Simulation summary

rev-vdW-DF2 gives W(CH3)6 on tetragonal WSi2(112), Si-terminated, precovered with N(CH3)2 (3.2 nm⁻²) (1.24 nm² of surface per periodic cell) a longest W-C bond length in the adsorbate of 2.19 angstrom.